## PdHfGe (#216)
DFT-r2SCAN results
magnetic moment per atom: 0.00 μB per atom